Q: What does rev-vdW-DF2 give for an ordered monolayer of the thiol C12H26S (R-SH → RS* + ½ H2, R = dodecyl) on Rh(111) (clean surface) (2-molecule cell, 4.6 molecules/nm²) (remark: this kind of calculation missed its lab check; such tilts were far too large)?
A: The mean chain tilt from the substrate normal is 37 deg.

Task: estimate the PBEsol result for the band of the Ge-Si stretch of Si bonded to three Cl and Ge (mixed with the skeletal bend at Si bonded to three Cl and Ge; symmetric Si-Cl stretch of Cl bonded to Si; one mode per cell) at the reacting site after the step SiCl2(g) + Cl* → SiCl3* (at a surface Ge atom next to Ge) on Cl-covered Si(001)-2×1 (2.4 nm² cell) (remark: the product may have lower forms).
Answer: bond length averaged over the stretching bonds 2.395 Å

Q: What does r2SCAN+rVV10//rev-vdW-DF2 give for CO adsorbed on the mixed aluminum/nickel-terminated (110) face of NiAl already covered with 5.3 Al(CH3) species per square nanometer (0.94 nm² surface supercell) (remark: the same calculation in rev-vdW-DF2 missed its lab check on clean surfaces)?
A: The energy of adsorption (negative = exothermic) is -1.46 eV and the ΔΔE_ads vs. clean surface (positive = weaker binding) is 0.01 eV.

Task: estimate the r2SCAN result for a metal with a share of the trapped electrons at an O vacancy (charge 0) in amorphous oxide of In and Ga in the atomic ratio 1:1 (remark: such values missed their lab check; a learned potential made the glass; some sites may ionize in a larger cell; some sites aren't minima in HSE06; some sites include a lasting rearrangement of the glass).
Answer: mean absolute ⁷¹Ga quadrupolar coupling constant C_Q over 14 sites where that atom is Ga 20.1 MHz, minimum magnitude of C_Q(⁷¹Ga) over 14 such Ga sites 12.7 MHz, max abs(C_Q) of ⁷¹Ga for 14 sites with Ga as that atom 38.7 MHz, SD (1σ) of absolute ⁷¹Ga C_Q values (14 Ga sites) 6.5 MHz, size of the quadrupole coupling C_Q of ⁷¹Ga (mean over the 11 sites where it's bonded to 3 O) 21.2 MHz and size of the quadrupole coupling C_Q of ⁷¹Ga (mean over the 3 sites where it's bonded to 4 O) 16.1 MHz

Q: What does optB88-vdW//r2SCAN+rVV10 give for the reaction Ru(EtCp)(dmpd) → C14H19Ru* + H* (by C-H scission; Ru(EtCp)(dmpd) = (2,4-dimethylpentadienyl)(ethylcyclopentadienyl)ruthenium) at a full inhibitor layer of trimethoxy(propyl)silane (bound by Si(nPr)(OMe)3 → SiC6H15O3* + ½ H2; 1.9 per nm²) on bare (0001) face of ruthenium (1.57 nm² surface unit cell) (remark: not checked against measurements; a product has no bond to the surface, and might desorb)?
A: The energy of the adsorbed products relative to the separated reactants is 0.53 eV.

Task: estimate the r2SCAN+rVV10 result for an O atom (in CH4InO; bonded to H and In; accepting an H bond from O) of the adsorbed product of the step O-InMe2* + H2O → O-InMe(OH)* + CH4 (earlier: InMe3 binds at O-H and loses Me as CH4) on α-cristobalite SiO2(101) with 4.9 single silanols per nm² (coverage 0.61 per nm²) (remark: the product may have lower forms).
Answer: O–H bond length 0.96 Å, O–In bond length 2.02 Å, H-to-acceptor distance in the hydrogen bond received from oxygen 1.59 Å and vertical distance above the highest heavy atom of the adsorbate-free surface 1.4 Å

Task: estimate the ωB97X-D3(BJ) result for gaseous Hf(OSiH2OSiH2OH)(N(CH3)2)2Cp.
Answer: electric dipole magnitude 4.22 D

Task: estimate the rev-vdW-DF2//r2SCAN+rVV10 result for the removal of one surface atom as Ru(g) on bare RuAl(110) following oxygen adsorption, 23.9 × 10¹⁴ cm⁻² O added (surface unit cell of 1.00 nm²) (remark: not checked against measurements; a rebuilt layer, which a real surface needn't reach; an upper bound; r2SCAN+rVV10's magnetism here may be an artefact).
Answer: ΔE_rem (minimum over sites found, any ligands supplied by the surface) 8.47 eV

Task: estimate the LAK on r2SCAN geometries result for an O atom (bonded to 1 Ga and 2 Zn; 3.26 Å from the defect) at an O vacancy (charge +2; the missing O was bonded to 1 Ga and 2 Zn; nearest metals Zn at 1.9 Å, Ga at 2.1 Å, Zn at 2.6 Å, Zn at 2.8 Å and Zn at 3.3 Å) in InGaZnO4 (amorphous) (remark: such values missed their lab check; a learned potential made the glass).
Answer: nuclear quadrupole coupling constant C_Q of ¹⁷O 4.38 MHz

Q: What does r2SCAN+rVV10 give for As substituting for Si at the coincidence interface of C54 TiSi2(001) with two sheets of graphene (substituting on the most open Si site, one solute atom per 0.59 nm², matched at 1:4 surface cells, rotated by 0.1°, graphene strained by -2.8% and -3.4%, with a the shortest axis and c the longest) (remark: not checked against measurements; an idealized interface, with no sites tried inside the graphene)?
A: The E_seg vs. substitutional solute in bulk TiSi2 (E_seg < 0: segregation favored) is -0.90 eV.

Q: What does r2SCAN give for an O atom (neighbours Ga at 1.88 Å (which has 4 O), In at 2.11 Å (6 O), In at 2.12 Å (6 O); 2.48 Å from the defect) at an O vacancy (charge +1; the missing O was bonded to 1 In, 2 Ga and 1 Zn; nearest metals Ga at 1.8 Å, Ga at 1.9 Å, In at 2.2 Å, Zn at 2.2 Å and In at 3.7 Å) in a-InGaZnO (In:Ga:Zn = 2:1:1) (remark: a learned potential made the glass; this form is never the stable one in HSE06)?
A: The integrated s spin density within the atom's PAW sphere is 0.007 electrons and the p-electron spin moment of the atom within its PAW sphere is 0.061 electrons.

Task: estimate the r2SCAN with semicore states result for an In atom (bonded to 6 O at 2.15 to 2.26 Å) in a-InGaZnO (In:Ga:Zn = 4:1:1) (undefected host, quenched structure no. 2) (remark: such values missed their lab check, which had only other elements; a learned potential made the glass).
Answer: ¹¹⁵In C_Q 218 MHz

Q: What does PBE0-D3(BJ)//ωB97X-D3(BJ) give for the gas-phase dissociative ionization e⁻ + Ru(CO)4(NMe3) → Ru(CO)4⁺ + NMe3 + 2 e⁻ (remark: not checked against measurements)?
A: The minimum energy thermochemically required for the reaction at 0 K is 8.49 eV.

Q: What does r2SCAN+rVV10//rev-vdW-DF2 give for the reaction Al(CH3CH(CH2)CH3)2F* → Al(CH3CH(CH2)CH3)F* + CH3CH(CH2)CH3* on Al/Rh-terminated RhAl(110) (remark: this method puts whole depositions too far uphill)?
A: The reaction energy for separately adsorbed reactants and products is -0.03 eV.

Task: estimate the PBE0-D3(BJ)//ωB97X-D3(BJ) result for the gas-phase dissociation ZrCpBr2 → ZrBr2 + Cp (remark: not checked against measurements).
Answer: energy required to break the bond at T = 0 K 4.73 eV

Q: What does transition-state theory on r2SCAN+rVV10 give for the reaction Ge2H6(g) → Ge2H5* + H* (dissociative adsorption) at two bonded surface atoms (bare Ge and bare Ge) on otherwise H-covered Ge(110) (1.36 nm² cell) (remark: this method missed its lab check on barriers)?
A: The lg(r/s⁻¹) per free surface site, gas → TS, 1 Torr, 300 °C is -1.2, the lg(r/s⁻¹) per free surface site, gas → TS, 1 Torr, 400 °C is -0.8, the lg(r/s⁻¹) per free surface site, gas → TS, 1 Torr, 500 °C is -0.5, the log10 k_ads→TS (k in s⁻¹) at 300 °C is 6.2, the log10 k_ads→TS (k in s⁻¹) at 400 °C is 7.1 and the log10 k_ads→TS (k in s⁻¹) at 500 °C is 7.8.